r2SCAN+D3(BJ) run on AsP3 (P-1, triclinic) finished: mass per unit volume = 3.400 g cm⁻³, mean distance to the closest neighbouring atom = 2.244 angstrom, cell length a = 5.628 angstrom, unit-cell edge length b = 5.638 angstrom, c-axis lattice parameter = 5.640 angstrom, mean interatomic distance between phosphorus and its 3 nearest neighbouring atoms = 2.264 angstrom
GAM run on Ti3TaN (Pm-3m, cubic), neutral tantalum vacancy, 40-atom cell, from the pure elements (remark: doubtful: it includes the strain energy of another functional's geometry) finished: defect formation energy = 3.37 eV
r2SCAN+SOC run on PdPt3Cu4 (Im-3m, cubic) finished: theoretical band gap E_g = 0.00 eV
GGA-PBEsol run on rock-salt AgCl (Fm-3m), (001) surface, 10.9 Å film finished: E_vac − E_CBM = 4.52 eV; vs experiment: AgCl (Fm-3m): electron affinity 3 eV
HSE06 hybrid DFT run on HfPd4In3(1 0 0) surface (I4/mmm, tetragonal), 9.3 Å film (remark: doubtful: it includes the strain energy of another functional's geometry) finished: γ_surf = 1.14 J/m²
GGA-PBEsol run on Fe4Pt3Pd2 (C2/m, monoclinic) finished: mean atomic volume = 13.6 Å^3/atom
r2SCAN meta-GGA run on CuIn2Se3Cl(0 1 0) surface (Cm, monoclinic), 6.1 Å film finished: E_vac − E_CBM = 4.44 eV
GGA-PBEsol run on Co8Ga (I4/mmm), (001) surface, 7.0 Å film finished: E_vac − E_F = 4.74 eV